Simulation summary

wolframite-type scandium tantalate, +1.2% uniaxial strain parallel to [010] by M06-HF => calculated smallest direct gap 12.79 eV
C12H10Cl2ZnN2O4 in P-1, lattice fixed to that of C12H10Cl2HgN2O4 by vdW-DF-cx => average electron effective mass 5.21 m_e
Sr5Ag in P4/mmm by PET-MAD-S 1.6 (machine-learned potential) => formation enthalpy -0.07 eV atom⁻¹
ordered MoPtSe2.5Te1.5 in P3m1 by rVV10 => crystallographic density Dx 7.871 g cm⁻³, average nearest-neighbour interatomic distance 2.647 Å, unit cell dimension a 3.730 Å, lattice parameter c 23.81 Å, mean bond length between the Mo site and its 6 nearest neighbours 2.716 Å